Calculated properties

Q: What does PBE give for ScBN$_2$ [P3m1, trigonal] (at 5 GPa)?
A: The volume is 9.9 Å³ per atom.